Computed values

Q: What does transition-state theory on rev-vdW-DF2//r2SCAN+rVV10 give for the reaction Ge-H* + Ru(tmm)(CO)3 → Ge-Ru(CO)3(tmm·H)* (Ru(tmm)(CO)3 = tricarbonyl(trimethylenemethane)ruthenium) at a full inhibitor layer of (dimethylamino)trimethylsilane (bound by SiMe3(NMe2) + H* → SiC3H9* + C2H7N; 3.3 per nm²) on OH/H-terminated Si0.5Ge0.5(100) (Si-OH and Ge-H on every dimer, alternating from side to side along the row) (10 Pa gas pressure, 1.22 nm² cell) (remark: not checked against measurements; a structure isn't fully relaxed; from a constrained structure, not a true saddle; one random arrangement of the alloy; the final products' energy is unknown; with estimated vibrations)?
A: The log10 of the net rate per site in s⁻¹ at 150 °C, ignoring competing reactions is -52.9, the log10 of the net rate per site in s⁻¹ at 250 °C, ignoring competing reactions is -42.9 and the log10 of the net rate per site in s⁻¹ at 350 °C, ignoring competing reactions is -36.2.

Task: estimate the r2SCAN+rVV10 result for the reaction O-H* + Cu(dmap)2 → O-Cu(dmap)* + Hdmap (Cu(dmap)2 = bis(1-dimethylamino-2-propoxo)copper) at a full inhibitor layer of (dimethylamino)trimethylsilane (bound by SiMe3(NMe2) + H* → SiC3H9* + C2H7N; 2.8 per nm²) on amorphous SiO2 surface with an OH density of 4.1 nm⁻² (slab cell with a surface area of 1.45 nm²) (remark: not checked against measurements; crowded by its periodic images; one patch of a glass that a learned potential made; the slab has a lower form).
Answer: reaction barrier from the adsorbed state 1.93 eV

Q: What does transition-state theory on r2SCAN+rVV10 give for the reaction [C4H9Si]H* + Ru(EtCp)2 → [C4H9Si]Ru(EtCp)* + EtCpH (Ru(EtCp)2 = bis(ethylcyclopentadienyl)ruthenium) at a full inhibitor layer of butylsilane (bound by SiH3(nBu) → SiC4H10* + H2; 6.3 per nm²) on clean (0001) surface of ruthenium (10 Pa gas pressure, 1.57 nm² cell) (remark: not checked against measurements; from a constrained structure, not a true saddle; the reference layer relaxed to a lower form; with estimated vibrations)?
A: The base-10 logarithm of the Arrhenius A factor for reaction from the adsorbed precursor state in s⁻¹ at 250 °C is 12.8 and the lg(k/s⁻¹) for the reaction starting from the adsorbed state, 250 °C is -89.9.

Task: estimate the optB88-vdW//r2SCAN+rVV10 result for the reaction MoCl5 → MoCl4* + Cl* at a full inhibitor layer of trimethoxy(propyl)silane (bound by Si(nPr)(OMe)3 + H* → SiC5H13O2* + CH4O; 1.6 per nm²), less one molecule per cell, on amorphous Ta2O5 surface with an OH density of 4.7 nm⁻² (slab cell with a surface area of 1.27 nm²) (remark: not checked against measurements; in the adsorbed product the ligand only bridges to the surface; one patch of a glass that a learned potential made; the slab has a lower form).
Answer: adsorbed-product state energy with respect to the isolated reactants -1.47 eV